Calculated properties

In7Te10 (R32, No. 155) by r2SCAN+rVV10 with the gap of HSE06, with independent particles -> max. principal optical refractive index extrapolated to zero photon energy 2.93, oscillator energy in the single-oscillator model of refractive index dispersion 3.9 eV
CsAgTe3 (C2/c) by r2SCAN+rVV10 -> compression modulus 18 GPa
EuGd3S4 (R-3m), temperature: 300 by Boltzmann equation in r2SCAN -> mean relative phonon linewidth at 300 K (BTE, r2SCAN) 0.39 %, ratio of coherence conductivity κ_c to total lattice thermal conductivity κ_L at 300 K (BTE with the r2SCAN functional) 0.24 %
CdBeSe2 (I-42d, No. 122), temperature: 600, bands: hse06, carriers: electrons, doping: 19 by strained cells' levels (r2SCAN, without spin-orbit coupling) -> deformation potential Ξ of the conduction band 5.0 eV